Crystal & Case & Functional & Cell volume per cation [Å3] \\
\hline
antipolar Pbca phase of Hf$_{0.5}$Zr$_{0.5}$O$_{2}$ with Zn and W substituted on 3.12% and 3.12% of the cation sites, respectively & fully relaxed Hf$_{15}$Zr$_{15}$ZnWO$_{64}$ supercell, one special quasi-random structure & r²SCAN+rVV10 & 33.10 \\